- (110) surface of ZnF2, reaction Zn(hfac)2* → Zn vacancy + Zn(hfac)2(g) at a top Zn atom (originally bonded to 5 F), 1.65 nm² slab cell: RPBE//r²SCAN+rVV10 (remark: not checked against measurements; a state may be metastable; a structure isn't fully relaxed) E_des(etch product) -1.79 eV
- Al-substituting Si at the [001] symmetric tilt Σ5 (310) grain boundary in CsCl-type RuAl, substitutional at an Al site 0.9 Å from the GB plane, one solute per 0.84 nm²: r2SCAN (remark: not checked against measurements) ΔE_seg from a substitutional site in bulk RuAl (negative = attractive) 0.04 eV
- dehydrated amorphous SiO2 with strained, exposed Si sites and 1.4 free OH/nm², O atom (in C3H5O2; bonded to C) of reacted EtCOOH (split into C3H5O2 (on Si) and H (on O)), coverage 0.69 × 10¹⁴ cm⁻²: HSE06 ΔSCF on r²SCAN+rVV10 geometries (remark: not checked against measurements; one small patch, and a learned potential made the glass; the surface is metastable, as it has a lower form; other products may be lower) core-level O 1s binding-energy shift (relative to O bonded to C in gaseous EtCOOH) -0.03 eV
- isolated system of one neutral silicon atom and one neutral vanadium atom, lowest state found, E(AB) − E(A) − E(B): scalar-relativistic Hartree-Fock (remark: not checked against measurements) E_int at R = 1.6 Å 6.167 eV, E_int at R = 1.8 Å 2.681 eV, E_int at R = 2 Å 0.917 eV
- a-Si3N4 with 4.3 NH2/nm² and 4.3 NH/nm², tetrakis(tert-butoxo)hafnium adsorbed on a full inhibitor layer of acetic acid (bound by AcOH + NH2* → C2H3O2* + NH3; 4.3 per nm²), supercell area 1.16 nm², p_gas = 10 Pa: transition-state theory on ωB97M-V//r²SCAN+rVV10 (remark: not checked against measurements; crowded by its periodic images; one patch of a glass that a learned potential made; the slab has a lower form; with estimated vibrations) lg θ_eq for molecular adsorption at 250 °C, with no reactions considered -7.0
- bare W(110), reaction PhPO3H2 → C6H6O3P* + H* (by O-H scission; PhPO3H2 = phenylphosphonic acid), 1.13 nm² cell: RPBE//r²SCAN+rVV10 (remark: r2SCAN+rVV10 missed its lab check on barriers) energy barrier with respect to the adsorbed state 0.21 eV, E_TS − E(separated reactants) -1.41 eV
- OH-terminated amorphous HfO2 (6.7 OH nm⁻²), reaction O-[C3H9Si]* + Hf(NEtMe)4 → O-Hf(NEtMe)3* + [C3H9Si]NEtMe (Hf(NEtMe)4 = tetrakis(ethylmethylamido)hafnium) at a full inhibitor layer of (dimethylamino)trimethylsilane (bound by SiMe3(NMe2) + H* → SiC3H9* + C2H7N; 2.5 per nm²), less one molecule per cell,, in-plane cell area 1.19 nm²: HSE06-D3(BJ)//r²SCAN+rVV10 (remark: not checked against measurements; crowded by its periodic images; one patch of a glass that a learned potential made; other bonds change too) energy barrier with respect to the adsorbed state 1.51 eV
- P21/c ZrO2 with 3.12% of the cations replaced by Gd and 3.12% by Ta, zero stress, one Zr30GdTaO64 special quasirandom structure (SQS): HSE06 ε_r^S (static, mean) 19.5, minimum principal static dielectric constant (clamped, constant strain) 16.3, middle principal static relative permittivity at fixed strain 20.3, highest principal component of the static clamped-strain permittivity 22.0
- the gas-phase reaction CH3C(CH3)NCCH → CH3CNCCH + CH3: a collision-limit estimate on ωB97M-V//PBE0-D3(BJ) with Lindemann falloff (remark: not checked against measurements) log10 of the upper-bound first-order rate constant (s⁻¹) at 300 °C under 100 Pa of N2 -17.0
- amorphous InGaZnO4 with a surface OH density of 6.9 nm⁻², surface Ga atom (bonded to 3 O, and to Cl of the adsorbate; 1.1 Å below the adsorbate-free surface's top heavy atom) beside reacted SiH2Cl2 (split into ClH2Si (on O) and Cl (on Ga)), coverage 0.86 × 10¹⁴ cm⁻²: r²SCAN on r²SCAN+rVV10 geometries (remark: one small patch, and a learned potential made the glass; the surface is metastable, as it has a lower form; other products may be lower) ground-state partial charge on Ga from Bader analysis 1.83 e, Ga Bader charge (core-hole state, incl. hole charge) 2.20 e
- electron attachment to an isolated SnCl(OH)3 molecule with dissociation into neutral SnCl(OH)2 and the OH⁻ anion: ωB97M-V//ωB97X-D3(BJ) (remark: not checked against measurements) thermodynamic threshold (T = 0 K) 1.98 eV
- removal of one fluorine atom from an isolated ZrOF2 molecule to leave ZrOF: CCSD(T)//ωB97X-D3(BJ) (remark: not checked against measurements) D_0 6.51 eV
- otherwise H-covered Si(001)-2×1, with its top layer of Ge, band of the twist of BH2 bonded to two Ge (mixed with the wag of H bonded to B and Ge; one mode per cell) at the reacting site after the step B2H6(g) → BH3* + BH3(g) (at the two atoms of one dimer (bare Ge and bare Ge)), 2.4 nm² per periodic cell: r²SCAN+rVV10 (remark: the product may have lower forms) harmonic wavenumber 933 cm⁻¹, harmonic vibrational frequency upon H-to-D isotopic substitution 670 cm⁻¹
- Si-terminated C49-TiSi2(021) slab (cell edges a < c < b) with adsorbed SiH3N(CH3)2: rev-vdW-DF2 (remark: the surface itself rearranges) d(N_ads–Si_surf), shortest 1.90 Å, d(Si_ads–Ti_surf), shortest 2.63 Å, shortest Si(adsorbate)–Si(surface) bond length 2.83 Å, d(H_ads–Ti_surf), shortest 1.85 Å, intra-adsorbate C–N bond length 1.49 Å, intra-adsorbate N–Si bond length 1.97 Å
- P substituting for Co at the coincidence interface of Si-terminated CoSi2(111) with N-terminated WC-type TaN(0001), on the most strongly compressed Co site, 0.86 nm²/solute, 7:12 matched surface cells, rotated 10.9°, TaN strained by -2.2%/-2.2%: r2SCAN (remark: not checked against measurements; an idealized interface, with no sites tried inside the TaN; a lower structure may exist; the clean interface may be only metastable) ΔE_seg from a substitutional site in bulk CoSi2 (negative = attractive) 0.56 eV
- Cu(111) (clean surface), O atom (in O3Ru; bonded to Ru) of the adsorbed product of the step RuO4 → RuO3* + O*, coverage 1.14 × 10¹⁴ cm⁻²: RPBE ΔSCF on r²SCAN+rVV10 geometries (remark: its lab check passed, but had no case like this; the product may have lower forms) BE(O 1s) relative to the Fermi edge with single-line experimental calibration 529.53 eV
- 4H-SiC, Cu(i) defect, 4H, q = +1: r2SCAN mean Bader charge per atom for 4 C atoms lying 2.0 Å from the defect center -2.63 e, mean Bader charge per atom for 6 Si atoms lying 2.3 Å from the defect center 2.72 e, mean Bader charge per atom for 5 C atoms lying 3.6 Å from the defect center -2.77 e
- clean cubic TaN(100) in a distorted geometry, surface Ta atom (bonded to 5 N, and to I of the adsorbate; 0.6 Å below the adsorbate-free surface's top heavy atom; one of 2 alike) beside reacted SiH2I2 (split into H2ISi (on Ta) and I (on Ta)), coverage 0.65 × 10¹⁴ cm⁻²: RPBE ΔSCF on r²SCAN+rVV10 geometries (remark: its lab check passed, but had no case like this; the thin slab distorts; the surface is metastable, as it has a lower form; the slab is probably too thin, so it may be 0.4 eV off; its calibration, in a metal, may not carry over; other products may be lower) BE(Ta 4f7/2) relative to the Fermi edge with single-line experimental calibration 23.74 eV
- (001) surface of CuCl2, reaction Cu(HCOO)* + Cl* + HCOOH(g) → Cu(HCOO)2* + HCl(g) at a top Cu atom (originally bonded to 4 Cl), 1.67 nm² slab cell: RPBE//r²SCAN+rVV10 (remark: not checked against measurements; a lower magnetic state may exist; a state may be metastable; its electronic state is in doubt) energy of reaction for ligand uptake 0.93 eV
- layered hexagonal (held flat) ZnO with Cd on 16.7% of the cation sites, stress-free, one quasi-random Zn40Cd8O48 cell: r2SCAN (remark: not checked against measurements) relative energy with respect to the wurtzite phase 113.1 meV per formula unit
- c-In2O3, Li(In) defect, charge -1, spin 1/2, on the In site with 6 O at a mean 2.19 Å, about C1 symmetry, nucleus: In with 6 O at 2.11 to 2.20 Å, 2.17 Å from the atom with the most spin: DD-PBE0 on HSE06 geometries (remark: this charge is never the stable one) NQCC of ¹¹⁵In -157 MHz, net spin within the atom's Voronoi cell -0.009 electrons
- CoSi2, (331) surface, fluorite structure, unreconstructed, terrace ending in a whole Si-Co-Si layer, vicinal to (111), lowest-energy edge termination in PBEsol at midway chemical potentials, whose least coordinated atom is Co with 6 neighbours, stoichiometric: PBEsol (remark: not checked against measurements) surface energy 1.95 J/m^2
- single Sn atom on freestanding 1T-HfS2 monolayer with two S vacancies at nearest sites on opposite faces, transition-state structure for through-plane migration across the sheet: r²SCAN+rVV10 (remark: the spin state depends on the k-mesh) Hirshfeld spin moment of Sn 0.00 Bohr magnetons, M_tot 2 Bohr magnetons
- [Cu(C2H2N3)(H2O)5]+ (solvent: water), octahedral, doublet, ligand bound by 1 ring N; ligand, in any protonation state: 1,2,4-triazole: B3LYP-D4/C-PCM with no outer waters harmonic wavenumber of the highest-frequency mode 3842 cm⁻¹